With DD-r2SCAN, we obtain for the point defect Na$_{Al}$ in wurtzite AlN (overall spin moment 2 μB when the defect charge is 0, 1 μB when it is -1, metastable arrangement when it is -1) (remark: from an extrapolated curve; such barriers missed their lab check, and real ones can be far lower) a classical activation energy for hole capture at charge -1, from the CC diagram of 0.60 eV.
Calculations on the point defect P$_{O}$ in beta-Ga$_{2}$O$_{3}$ (space group No. 12) (on the O site with 4 Ga neighbours at a mean 2.01 Å, and after taking an electron on the O site with 3 Ga neighbours at a mean 1.87 Å, net spin 0 μB at charge +7 and 1 μB at charge +6) with HISS (remark: it has rearranged away from the named sites; the same atoms are lower as another defect; one charge is never the lowest (negative U); an unsure charge correction; one vibration describes it poorly; the host also self-traps holes; such barriers missed their lab check, and real ones can be far lower) yield a classical activation energy for hole capture at charge +6, from the CC diagram of 0.06 eV.
Calculations on the point defect Mg$_{Ti}$ in rutile (TiO$_{2}$) (overall spin moment 0 μB when the defect charge is 0, 1 μB when it is -1, metastable arrangement when it is -1) with HSE06 (remark: the same atoms are lower as another defect; one charge is never the lowest (negative U); depends on the cell's size; from an extrapolated curve; such barriers missed their lab check, and real ones can be far lower) yield a classical barrier for electron capture at charge state 0 (configuration-coordinate diagram) of 0.07 eV and an E$_{b}$ (Marcus), electron capture, q = 0 of 0.07 eV.
With HSE06, we obtain for the point defect N$_{O}$ in monoclinic ZrO$_{2}$ (O site type: 4 × Zr at mean 2.21 Å, spin polarization 1 μB at q = 0 and 0 μB at q = -1, metastable minimum used for q = 0) (remark: one charge is never the lowest (negative U); such barriers missed their lab check, and real ones can be far lower) a classical barrier for electron capture at charge state 0 (configuration-coordinate diagram) of 1.37 eV and an E$_{b}$ (Marcus), electron capture, q = 0 of 1.57 eV.
With r²SCAN, we obtain for the (V$_{N}$–P$_{Si}$) defect complex in beta-Si$_{3}$N$_{4}$ (space group No. 176) (N sublattice position coordinated by 3 Si atoms, mean separation 1.74 Å, total spin magnetization 0 μB (charge state 0), 1 μB (charge state -1)) (remark: one charge is never the lowest (negative U); from an extrapolated curve; such barriers missed their lab check, and real ones can be far lower) a classical barrier for electron capture at charge state 0 (configuration-coordinate diagram) of 0.06 eV and a classical activation energy for hole capture at charge -1, from the CC diagram of 1.44 eV.
Calculations on the (V$_{Ga}$–S$_{As}$) defect complex in zinc blende GaAs (total magnetic moment 2 μB for q = 0 and 1 μB for q = -1) with HISS (remark: the spin is unsure; the carrier changes its orbital on the way; from an extrapolated curve; such barriers missed their lab check, and real ones can be far lower) yield a classical activation energy for hole capture at charge -1, from the CC diagram of 0.05 eV.
Calculations on the (Zr$_{Si}$–Ge$_{Si}$) defect complex in alpha-quartz SiO$_{2}$ (total magnetic moment 0 μB for q = 0 and 1 μB for q = -1) with HISS (remark: the same atoms are lower as another defect; the pair isn't bound at some charges; one vibration describes it poorly; from an extrapolated curve; such barriers missed their lab check, and real ones can be far lower) yield a classical barrier for electron capture at charge state 0 (configuration-coordinate diagram) of 0.47 eV, an E$_{b}$ (Marcus), electron capture, q = 0 of 0.36 eV and a hole capture barrier from Marcus theory (initial charge state -1) of 1.26 eV.
Calculations on the point defect V$_{Y}$ in cubic Y$_{2}$O$_{3}$ (space group No. 206) (Y sublattice position coordinated by 6 O atoms, mean separation 2.28 Å, total spin magnetization 3 μB (charge state +2), 2 μB (charge state +1)) with r²SCAN (remark: the spin is unsure; one charge would lose its carrier to a band; the host also self-traps holes; from an extrapolated curve; such barriers missed their lab check, and real ones can be far lower) yield a classical activation energy for hole capture at charge +1, from the CC diagram of 0.19 eV and a hole capture barrier from Marcus theory (initial charge state +1) of 0.20 eV.
Calculations on the (Te$_{Si}$–Se$_{Si}$) defect complex in diamond cubic Si (space group No. 227) (total magnetic moment 1 μB for q = +1 and 0 μB for q = 0) with HSE06 (remark: depends on the cell's size; from an extrapolated curve; such barriers missed their lab check, and real ones can be far lower) yield a classical barrier for electron capture at charge state +1 (configuration-coordinate diagram) of 0.18 eV.
With DD-r2SCAN, we obtain for the (V$_{C}$–N$_{C}$) defect complex in 4H-SiC (h and k C sites, moment 0 μB for q = +3 and 1 μB for q = +2, metastable structure for q = +2) (remark: the pair isn't bound at some charges; from an extrapolated curve; such barriers missed their lab check, and real ones can be far lower) a classical barrier for electron capture at charge state +3 (configuration-coordinate diagram) of 1.65 eV.
Calculations on Al on Ga's site next to a vacancy of Ga in InGaZnO4 (space group P2/m) (with its cations ordered, net spin 0 μB at charge -1 and 1 μB at charge -2, in a metastable form at charge -1) with HSE06 (remark: one charge is never the lowest (negative U); a lower electronic state was found; such barriers missed their lab check, and real ones can be far lower) yield a classical activation energy for hole capture at charge -2, from the CC diagram of 0.07 eV and a hole capture barrier from Marcus theory (initial charge state -2) of 0.07 eV.
With HSE06, we obtain for the point defect S$_{O}$ in HfZrO$_{4}$ (space group No. 7) (1Hf+2Zr-coordinated O site (mean 2.11 Å), net spin polarization 0 μB in the 0 charge state and 1 μB in the -1 charge state, 0 state taken in its metastable configuration) (remark: from an extrapolated curve; such barriers missed their lab check, and real ones can be far lower) a classical barrier for electron capture at charge state 0 (configuration-coordinate diagram) of 0.04 eV and an E$_{b}$ (Marcus), electron capture, q = 0 of 0.06 eV.